Simulation summary

Formula & Space group & System & Functional & B K-edge E_0 (first inflection, FCH) [eV] & B K-edge first-peak energy with a full core hole [eV] & Absorption cross-section at the first B K-edge peak with a full core hole [Mb] & B K-edge XANES main peak position with a full core hole [eV] \\
\hline
BN & F-43m & element: B, hole: whole & r2SCAN, with a whole hole & 194.2 & 195.6 & 8.340 & 195.6 \\